Simulation summary

diamond cubic Si (space group Fd-3m), C on Si's site next to interstitial Cr, charge 0, spin 2, about Cs symmetry, nucleus: Cr with 1 C at 2.08 Å and 8 Si at 2.39 to 2.95 Å, part of the defect and with the most spin
functional: PBEsol on HSE06 geometries
remark: not checked against measurements
nuclear quadrupole coupling e²qQ/h of ⁵³Cr: -12.3 MHz